Computed values

Calculations on Ir at the Ge position in Ti4Co7Ge6 in #229 (1 of 12 replaced) with HSE06 (remark: doubtful: it includes the strain energy of another functional's geometry) yield an energy of substitution of 0.45 eV.

With EAM (force field), we obtain for the (010) surface of Pt5Pd4 in Immm (12.4 Å film) a surface formation energy of 2.23 J/m².

With HISS, we obtain for As substituting for N (site 1 of 3) in Hf6CN5 in R-3 (1 in 20) a mean density of states in a window of roughly ±0.4 eV centred on EF of 0.157 states/eV per atom.

Calculations on ZrCrB in P4/nmm with HSE06 yield a mean density of states in a window of roughly ±0.2 eV centred on EF of 0.529 states/eV per atom.